tetragonal CBrN in I4mm, No. 107, at 2 GPa by rMGGAC -> median energy of the optical transitions 9.072 eV